DFT (PBE) run on SiO2 (space group P6422), +4.5% biaxial strain in the (0001) plane finished: ε⊥ (normal to the (0001) plane) = -5.588 %
DFT (PBEsol) run on Hf3ZrMo8 (space group R3m), +0.8% biaxial strain in the (0001) plane finished: ε⊥ (normal to the (0001) plane) = -0.827 %
DFT (PBE) run on Al2InN3 (space group P-3m1), +1% biaxial strain in the (0001) plane finished: ε⊥ (normal to the (0001) plane) = -0.298 %
DFT (LDA) run on Sn2AgAuLi2 (space group P-6m2), -2% isotropic strain within the (0001) plane finished: ε⊥ (normal to the (0001) plane) = 0.766 %
DFT (PBE) run on In7Ni4Sb (space group R3m), +2.4% isotropic strain within the (0001) plane finished: ε⊥ (normal to the (0001) plane) = -2.257 %
r2SCAN+rVV10 run on WTaS2Se2 (space group P3m1), +1.5% isotropic strain within the (0001) plane finished: ε⊥ (normal to the (0001) plane) = -0.515 %
PBE+D3(BJ) run on MoTaS4 (space group P-6m2), +3% isotropic strain within the (0001) plane finished: ε⊥ (normal to the (0001) plane) = -0.697 %
PBE+D3(BJ) run on BiTe (space group P-3m1), +0.8% biaxial strain in the (0001) plane finished: ε⊥ (normal to the (0001) plane) = -0.898 %
DFT (PBE) run on wurtzite zinc monoselenide (space group P6_3mc), +3% isotropic strain within the (0001) plane finished: ε⊥ (normal to the (0001) plane) = -1.596 %
DFT (PBEsol) run on ordered Ge0.5Si2.5N4 (space group R-3m), +0.75% isotropic strain within the (0001) plane finished: ε⊥ (normal to the (0001) plane) = -0.191 %
DFT (PBE) run on barium cadmium tantalate (space group P-3m1), +0.75% isotropic strain within the (0001) plane finished: ε⊥ (normal to the (0001) plane) = -0.573 %
DFT (PBEsol) run on Co7Ir3 (space group P3m1), -0.5% isotropic strain within the (0001) plane finished: ε⊥ (normal to the (0001) plane) = 0.313 %